Calculated properties

| formula | case | method | remark | C_Q(¹⁷O) [MHz] |
|---|---|---|---|---|
| amorphous InGaO_x (In/Ga = 1/1) | O atom (bonded to 1 In and 2 Ga; 3.36 Å from the defect) at interstitial H (charge +1; as a hydroxyl; nearest metals Ga at 2.5 Å, In at 2.6 Å, In at 2.9 Å, Ga at 3.1 Å and Ga at 3.2 Å) | LAK on r²SCAN geometries | such values missed their lab check; a learned potential made the glass | 4.09 |
| amorphous 4:1:1 indium-gallium-zinc oxide | O atom (bonded to 1 In, 1 Ga and 1 Zn; 3.24 Å from the defect) at an O vacancy holding one H (charge -1; as H on metal; the missing O was bonded to 3 In and 1 Zn; nearest metals In at 1.9 Å, Zn at 2.2 Å, In at 2.3 Å, In at 2.5 Å and Ga at 3.2 Å) | LAK on r²SCAN geometries | such values missed their lab check; a learned potential made the glass; it may ionize in a larger cell; metals trap two of the electrons, and in HSE06 such forms are almost never as stable as charge +1 | 4.78 |
| amorphous InZnO_x (In/Zn = 1/2) | O atom (bonded to 1 In and 3 Zn; 3.58 Å from the defect) at an O vacancy (charge 0; the missing O was bonded to 2 In and 2 Zn; nearest metals In at 1.7 Å, Zn at 2.1 Å, Zn at 2.4 Å, In at 2.6 Å and Zn at 3.2 Å) | HSE06 on r²SCAN geometries | such values missed their lab check; a learned potential made the glass; it may ionize in a larger cell | -2.28 |
| amorphous 1:3:2 indium-gallium-zinc oxide | O atom (bonded to 1 Ga and 2 Zn; to 1 Ga and 3 Zn without the defect; 3.08 Å from the defect) at an O vacancy with one H 3.6 Å away (charge -1; as H on metal; the missing O was bonded to 1 Ga and 3 Zn; the metals nearest to the vacant site are Zn at 1.2 Å, Ga at 1.6 Å, Zn at 2.4 Å, Ga at 3.0 Å and Ga at 3.5 Å) | LAK on r²SCAN geometries | such values missed their lab check; a learned potential made the glass; metals trap two of the electrons, and in HSE06 such forms are almost never as stable as charge +1 | 5.76 |